Calculated properties

We ran N12 on the (100) surface plane of ZrLaTe3 (space group C2/m) (12.6 Å thick film) (remark: doubtful: it includes the strain energy of another functional's geometry) and found that its surface energy is 0.26 J m⁻².
We ran DFT (PBEsol) on ZnPdZrMg (space group F-43m) and found that its average DOS within approximately ±0.2 eV of the Fermi level is 0.504 states/eV per atom, its ⟨vF⟩ is 3.851 10⁵ m/s, its Hill-averaged shear modulus GH is 45.02 GPa, its isotropic Young's modulus in the Voigt–Reuss–Hill (VRH) scheme is 119.4 GPa, its c11 is 147.9 GPa and its c12 is 97.57 GPa.
We ran mBEEF on the (110) surface plane of Zn2CuTa (space group P4mm) (5.9 Å thick film) and found that its calculated band gap Eg is 0.00 eV.
We ran HSE06 hybrid DFT on neutral Zr on the Sc site (Zr_Sc) (site 1 of 2) in ZrPbSc2O6 (space group R3) (pure-element reservoirs, 70-atom supercell) and found that its defect formation enthalpy ΔHf is 1.62 eV.
We ran EV93 on the (110) surface of Zr3Ti2Zn (space group P4/mmm) (4.3 Å film) and found that its workfunction is 3.38 eV.
We ran DFT-LDA on CsAgCdTe2 (space group I-4m2) and found that its calculated largest eigenvalue gap in the neighborhood of the Fermi level is 0.759 eV and its calculated energy separation between the highest filled and lowest empty states is 0.759 eV.
When a neutral As-site vacancy (V_As) (site 1 of 3) in ordered InP0.5As0.5 (space group Pm) (pure-element reservoirs, 24-atom supercell) is calculated with DFT (PBEsol), the defect formation enthalpy ΔHf is 2.29 eV.
When the (010) surface plane of Ti3C2O (space group C2/m) (9.1 Å thick film) is calculated with DFT-LDA, the workfunction is 3.45 eV.
We ran DFT (PBEsol) on Pd substituting for B in wurtzite BP (space group P63mc) (1 in 36) (remark: doubtful) and found that its ΔE_sub is 3.25 eV.
When a neutral Cs interstitial (Cs_i) in Ag3Cs3P2 (space group R-3m) (pure-element reservoirs, 32-atom supercell) is calculated with r2SCAN meta-GGA (remark: doubtful), the defect formation enthalpy ΔHf is 2.48 eV.
We ran DFT (PBEsol) on the (110) surface of Sr2P2O7 (space group C2/m) (17.0 Å film) and found that its surface energy is 0.51 J m⁻².
We ran DFT (PBEsol) on Al3Ti10Sb3 (space group P-62m) and found that its average DOS within approximately ±0.4 eV of the Fermi level is 0.874 states/eV per atom.
We ran BLYP on the (010) surface plane of GaAuTe3 (space group P-1) (12.8 Å thick film) and found that its E_vac − E_VBM is 4.28 eV.
When the (100) surface plane of Ag8Sc (space group I4/mmm) (8.6 Å thick film) is calculated with r2SCAN meta-GGA, the surface energy is 1.06 J m⁻².
We ran DFT-LDA on the (100) surface plane of TlIO4 (space group I4_1/a) (8.8 Å thick film) and found that its EA is 4.72 eV.
When the (100) surface of K2SnBr4 (space group C2/m) (12.4 Å film) is calculated with DFT (PBEsol), the E_vac − E_VBM is 6.12 eV.
We ran HSE06 hybrid DFT on Pt2CoZr (space group I4/mmm) (remark: doubtful: it includes the strain energy of another functional's geometry) and found that its formation enthalpy is -1.02 eV/atom.
We ran MACE-MPA-0 (machine-learned potential) on a neutral Au-site vacancy (V_Au) (next to 8 Au, 4 Hf and 2 Zr) in ordered Hf0.5Zr0.5Au (space group P4mm) (pure-element reservoirs, 32-atom supercell) and found that its defect formation enthalpy ΔHf is 1.72 eV.
When substitutional Mg on the In site (Mg_In) in BiIn (space group P4/nmm) (1 out of 16) is calculated with HSE06 hybrid DFT (remark: doubtful), the average DOS within approximately ±0.4 eV of the Fermi level is 0.283 states/eV per atom.
When neutral Zn on the Cu site (Zn_Cu) in Zn2CuSr2Sb3 (space group P6_3/mmc) (pure-element reservoirs, 48-atom supercell) is calculated with SevenNet-0 (machine-learned potential), the defect formation enthalpy ΔHf is -0.02 eV.
We ran r2SCAN meta-GGA on PuCoAl (space group P-62m) (remark: doubtful) and found that its average DOS within approximately ±0.4 eV of the Fermi level is 1.278 states/eV per atom, its spin polarization around the Fermi energy is 45.25 % and its highest spin magnetic moment among all atomic sites is 4.671 Bohr magnetons.
When a neutral Sc-site vacancy (V_Sc) (next to 2 As and 3 S) in Sc8As4S3 (space group C2/m) (pure-element reservoirs, 30-atom supercell) is calculated with r2SCAN+SOC, the defect formation enthalpy ΔHf is 2.20 eV.
When the (100) surface plane of Au3Ge2 (space group P-1) (9.8 Å thick film) is calculated with HSE06 hybrid DFT, the workfunction is 4.61 eV.
When a freestanding sheet of VCl3 (space group C2/m) (1-layer slab) is calculated with rVV10, the workfunction is 6.11 eV.
We ran HISS on the (001) surface plane of CrHfSi (space group Pnma) (11.7 Å thick film) and found that its workfunction is 4.13 eV.
When substitutional Sn on the As site (Sn_As) in Fe2SrPAs (space group I4mm) (1 out of 5) is calculated with SCAN+rVV10, the ΔE_sub is 1.77 eV.
We ran HSE06 hybrid DFT on the (110) surface plane of NbN (space group I4_1md) (7.1 Å thick film) and found that its EA is 2.35 eV.
When a neutral B interstitial defect (B_i) in CuBa2N2 (space group I4/mmm) (pure-element reservoirs, 25-atom supercell) is calculated with DFT-LDA (remark: doubtful: it includes the strain energy of another functional's geometry), the defect formation enthalpy ΔHf is -2.57 eV.
We ran HISS on the (110) surface plane of AlIrMnNb (space group F-43m) (8.6 Å thick film) (remark: doubtful: it includes the strain energy of another functional's geometry) and found that its surface energy is 1.68 J m⁻².
We ran GW (G0W0@r2SCAN) on a freestanding sheet of Ag2TeI6 (space group P-31m) (1-layer slab) and found that its calculated minimum direct band gap is 3.442 eV.
We ran DFT (PBEsol) on the (11-20) surface plane of Zn2CdMg2Se5 (space group R3m) (4.1 Å thick film) and found that its surface energy is 0.34 J m⁻².
We ran r2SCAN meta-GGA on substitutional S on the O site (S_O) (site 1 of 4) in Ga4CaO7 (space group C2/c) (1 out of 14) and found that its ΔE_sub is 3.08 eV.